Calculated properties

Q: What does r2SCAN+rVV10 give for a surface Ga atom (bonded to 4 O, and to Cl of the adsorbate; 1.8 Å below the adsorbate-free surface's top heavy atom) beside intact adsorbed SiHCl3 on pristine am-InGaZnO4 surface (surface coverage 0.86 nm⁻²) (remark: one small patch, and a learned potential made the glass; partly dissociated, with a bond stretched by over 18%; at best metastable, as a reacted form is lower)?
A: The minimum bond distance r_min(Ga–O) is 1.81 Å, the maximum bond distance r_max(Ga–O) is 2.09 Å and the Ga–Cl bond length to the adsorbate is 2.64 Å.

Task: estimate the DD-r2SCAN result for Br on O's site in alpha-quartz SiO2 (P3221) (net spin 1 μB at charge 0 and 0 μB at charge -1) (remark: such values missed their lab check).
Answer: relaxation energy in charge state 0, from the equilibrium geometry of charge state -1 2.85 eV, Huang–Rhys factor S for relaxation in charge state 0 from the geometry of charge state -1 120, accepting-mode phonon energy ħΩ for charge state 0, along the 0/-1 configuration coordinate 21 meV, relaxation energy in charge state -1, from the equilibrium geometry of charge state 0 1.95 eV, Huang–Rhys factor S for relaxation in charge state -1 from the geometry of charge state 0 67 and accepting-mode phonon energy ħΩ for charge state -1, along the 0/-1 configuration coordinate 25 meV